tetragonal Sr2TeH2 (100) surface (space group I4/mmm, #139), 8.2 Å film by r2SCAN -> ionization potential 2.55 eV
monoclinic Zn6SeTe5 (space group Pm, #6), neutral Zn_Te center (site 5 of 5), 24-atom cell, from the pure elements by PBEsol -> defect formation energy 3.16 eV
LaTiAlGe2 (space group I-4m2), (100) surface, 8.1 Å film by PET-OMat-S (machine-learned potential) -> surface energy 1.19 J/m²
orthorhombic BaAu2GaSi (space group Cmme, #67), Pd_Au center (4-fold site), 1 in 12 by BEEF-vdW -> density of states within about 0.4 eV of the Fermi level 0.524 states/eV per atom
Ga4Al3P4As3 (space group Cm), neutral P-on-Ga antisite (site 3 of 4), 42-atom cell by HSE06 -> calculated widest gap near the Fermi level 1.111 eV, calculated gap between filled and empty levels 0.701 eV
tetragonal Pd10AgAu (space group P4/mmm, #123) by PET-OMat-S (machine-learned potential) -> volume 15.7 Å³ per atom
Al8C3N4 (space group R-3m), Br substituting for C (4-fold site), 1 in 9 by PBEsol -> substitution energy 2.69 eV
monoclinic MgB7 (space group C2/m, #12), Cl_B center (site 1 of 5), 1 in 56 by LDA (remark: doubtful: it includes the strain energy of another functional's geometry) -> substitution energy 6.86 eV